## ordered In$_{0.2}$Al$_{0.8}$As [I$\bar{4}$, No. 82]
r2SCAN+rVV10 results
magnetic moment: 0.00 μB per atom

## BaRh2Sn2 [I4/mmm], no spin
r²SCAN results
average volume per atom: 24.3 Å³/atom

## Cu3Zn2Ga3S8 [P222]
HSE06 results
computed E$_g$^dir: 2.04 eV

## Ba$_2$ScVO$_6$ [Fm$\bar{3}$m, No. 225]
G0W0 with the Bethe-Salpeter equation (from r2SCAN) results
computed optical bandgap at the G0W0/BSE level: 2.11 eV
lowest direct exciton energy (G0W0+BSE): 2.17 eV
computed binding energy of the exciton associated with the optical gap: 0.60 eV

## beta-MgCl$_2$ [P$\bar{3}$m1, No. 164]
PET-MAD corrected by r2SCAN+rVV10 results
specific latent heat of fusion: 480 kJ/kg

## Pb$_3$Bi$_2$Te$_2$Se$_4$ [R$\bar{3}$m, No. 166]
r2SCAN+rVV10 results
ρ$_{calc}$: 7.89 g/cm3
decomposition energy ΔE$_d$ (compound minus competing phases): 0 meV per atom
cohesive energy: 3.27 eV atom⁻¹

## YMgPt [P$\bar{6}$2m, No. 189]
r²SCAN results
ρ$_{calc}$: 8.04 g/cm3
decomposition energy ΔE$_d$ (compound minus competing phases): 7 meV per atom
cohesive energy: 4.85 eV atom⁻¹
total density of states (TDOS) at E$_F$: 0.78 per eV per atom

## AgF4 [I4/mmm]
GGA-PBE results
ρ$_{calc}$: 3.90 g/cm3
decomposition energy ΔE$_d$ (compound minus competing phases): 41 meV per atom
cohesive energy: 2.21 eV atom⁻¹
total density of states (TDOS) at E$_F$: 0.65 per eV per atom

## MnRuBr6 [R3]
r2SCAN+U+rVV10 results
average volume per atom: 27.4 Å³/atom

## RaCd$_2$As$_2$ [I4/mmm, No. 139]
HSE06 results
computed E$_g$^dir: 0.60 eV

## RbCrF$_3$ [C2/c, No. 15]
r2SCAN+U results
ρ$_{calc}$: 4.23 g/cm3

## LiSr$_2$TlGe$_2$ [Pmc2$_1$, No. 26]
GGA-PBE results
average volume per atom: 26.5 Å³/atom